DFT results

| formula | case | theory | remark | isotropic HFCC of titanium-47 [MHz] | axial component of the ⁴⁷Ti hyperfine tensor, (A∥ − a_iso)/2 [MHz] | ⁴⁷Ti quadrupolar coupling constant [MHz] | spin-up minus spin-down electron count in the atom's Voronoi cell [electrons] |
|---|---|---|---|---|---|---|---|
| rutile titanium dioxide | magnesium atom occupying a titanium lattice site paired with a missing oxygen atom (Mg_Ti–v_O), charge +1, spin 1/2, about C1 symmetry, nucleus: Ti with 5 O at 1.75 to 1.99 Å, 1.99 Å from the atom with the most spin | PBEsol on HSE06 geometries | this charge is never the stable one | 3.05 | -0.08 | 51.8 | -0.025 |